DFT results

crystal; symmetry; case; functional; result; experimental value
K4SeS; P4/mmm; gap: G0W0, wavelength: 589, thickness: 500; an independent-particle absorption spectrum (r2SCAN, shifted to G0W0's gap); "theoretical energy of the absorption threshold above the fundamental gap 0.19 eV; real part of the complex refractive index at 589 nm 1.74; birefringence (λ = 589 nm) 0.001"; -
AlOBr; #59; -; an independent-particle absorption spectrum (r2SCAN+rVV10, shifted to G0W0's gap); theoretical energy of the absorption threshold above the fundamental gap 0.37 eV; -
Li2MgSnTe4; I-4; gap: own, wavelength: 589, thickness: 500; r2SCAN; "theoretical energy of the absorption threshold above the fundamental gap 0.28 eV; theoretical Kane energy EP of the lowest direct interband transition 1.68 eV"; -
CaNH; #160; gap: HSE06, wavelength: 589, thickness: 500; an independent-particle absorption spectrum (r2SCAN, shifted to HSE06's gap); "theoretical energy of the absorption threshold above the fundamental gap 0.88 eV; spread in the absorption edge across light polarizations 0.20 eV; absorption coefficient at 589 nm 0.00 per μm; theoretical maximum solar cell efficiency for a film 500 nm thick 0.0 %; real part of the complex refractive index at 589 nm 2.09; birefringence (λ = 589 nm) 0.087"; -
Rb2Ge2O5; #155; gap: HSE06, wavelength: 589, thickness: 500; an independent-particle absorption spectrum (r2SCAN+rVV10, shifted to HSE06's gap); "theoretical energy of the absorption threshold above the fundamental gap 0.32 eV; real part of the complex refractive index at 589 nm 1.61; birefringence (λ = 589 nm) 0.031"; -
TaNbTe2I2; #8; gap: HSE06, wavelength: 1064, thickness: 500; an independent-particle absorption spectrum (r2SCAN+rVV10, shifted to HSE06's gap); theoretical energy of the absorption threshold above the fundamental gap 0.05 eV; -
LiBrO3·H2O; #1; gap: HSE06, wavelength: 589, thickness: 500; an independent-particle absorption spectrum (r2SCAN, shifted to HSE06's gap); "theoretical energy of the absorption threshold above the fundamental gap 0.60 eV; spread in the absorption edge across light polarizations 0.05 eV; absorption coefficient at 589 nm 0.00 per μm; theoretical maximum solar cell efficiency for a film 500 nm thick 0.0 %; real part of the complex refractive index at 589 nm 1.75; birefringence (λ = 589 nm) 0.285"; -
LiAgGe2Te3; #160; gap: HSE06, wavelength: 589, thickness: 500; an independent-particle absorption spectrum (r2SCAN+rVV10, shifted to HSE06's gap); "theoretical energy of the absorption threshold above the fundamental gap 0.17 eV; spread in the absorption edge across light polarizations 0.05 eV; absorption coefficient at 589 nm 67.63 per μm; theoretical maximum solar cell efficiency for a film 500 nm thick 28.0 %; real part of the complex refractive index at 589 nm 5.87; birefringence (λ = 589 nm) 1.313"; -
LiSbTe2; R-3m; gap: HSE06, wavelength: 589, thickness: 500; an independent-particle absorption spectrum (r2SCAN+rVV10, shifted to HSE06's gap); "theoretical energy of the absorption threshold above the fundamental gap 0.27 eV; spread in the absorption edge across light polarizations 0.15 eV; absorption coefficient at 589 nm 29.62 per μm; theoretical maximum solar cell efficiency for a film 500 nm thick 26.6 %; real part of the complex refractive index at 589 nm 5.71; birefringence (λ = 589 nm) 0.426"; -
Na3TaO4; #12; gap: HSE06, wavelength: 589, thickness: 500; an independent-particle absorption spectrum (r2SCAN, shifted to HSE06's gap); "theoretical energy of the absorption threshold above the fundamental gap 0.08 eV; real part of the complex refractive index at 589 nm 1.71; birefringence (λ = 589 nm) 0.016"; -
HfGeSb2Te6; #8; gap: G0W0, wavelength: 1064, thickness: 500; an independent-particle absorption spectrum (r2SCAN+rVV10, shifted to G0W0's gap); "theoretical energy of the absorption threshold above the fundamental gap 0.20 eV; absorption coefficient at 1064 nm 2.32 per μm; real part of the complex refractive index at 1064 nm 4.46; birefringence (λ = 1064 nm) 0.570"; -
LiBeAs; #129; gap: HSE06, wavelength: 589, thickness: 500; an independent-particle absorption spectrum (r2SCAN, shifted to HSE06's gap); "theoretical energy of the absorption threshold above the fundamental gap 1.20 eV; real part of the complex refractive index at 589 nm 3.16; birefringence (λ = 589 nm) 0.163"; -
downeyite (SeO2); -; gap: HSE06, wavelength: 589, thickness: 500; an independent-particle absorption spectrum (r2SCAN+rVV10, shifted to HSE06's gap); "theoretical energy of the absorption threshold above the fundamental gap 0.28 eV; real part of the complex refractive index at 589 nm 2.03; birefringence (λ = 589 nm) 0.104"; refractive index = 1.76 (at 589 nm), size of the birefringence = 0.03 (at 589 nm)
Ba2HfSbO6; #65; gap: HSE06, wavelength: 589, thickness: 500; an independent-particle absorption spectrum (r2SCAN, shifted to HSE06's gap); "theoretical energy of the absorption threshold above the fundamental gap 0.40 eV; real part of the complex refractive index at 589 nm 2.32; birefringence (λ = 589 nm) 0.279"; -
LiMgN; #166; gap: HSE06, wavelength: 589, thickness: 500; an independent-particle absorption spectrum (r2SCAN, shifted to HSE06's gap); "theoretical energy of the absorption threshold above the fundamental gap 0.95 eV; spread in the absorption edge across light polarizations 0.02 eV; absorption coefficient at 589 nm 0.36 per μm; theoretical maximum solar cell efficiency for a film 500 nm thick 10.2 %"; -
Li3S2; P21/c; gap: HSE06, wavelength: 330, thickness: 500; an independent-particle absorption spectrum (r2SCAN, shifted to HSE06's gap); "theoretical energy of the absorption threshold above the fundamental gap 0.67 eV; real part of the complex refractive index at 330 nm 2.33; birefringence (λ = 330 nm) 0.290"; -